{"formula": "In2Te5(II)", "sg": "C2/c", "xc": "r²SCAN+rVV10 shifted to the HSE06 gap", "refractive index at long wavelengths": 3.51, "electronic permittivity": 12.3, "refractive index at 589 nm": 5.13, "birefringence at long wavelengths": 0.693, "birefringence at 589 nm": 2.282, "onset of direct absorption at 1 per μm [eV]": 1.67}